With GGA-PBEsol, we obtain for the (11-20) surface of MgNiO2 (R-3m) (8.9 Å film) a magnetic moment per atom of 0.42 μB per atom.

With GGA-PBEsol, we obtain for an ultrathin sheet of S4Se2Zr3 a mean nearest-neighbour distance of 2.575 angstrom, a z_max − z_min of the atomic positions of 3.242 angstrom, an a of 6.354 angstrom, a unit cell dimension b of 11.00 angstrom, a mean separation ⟨d⟩ between selenium and its 3 closest neighbors of 2.682 angstrom and a mean separation ⟨d⟩ between sulfur and its 3 closest neighbors of 2.547 angstrom.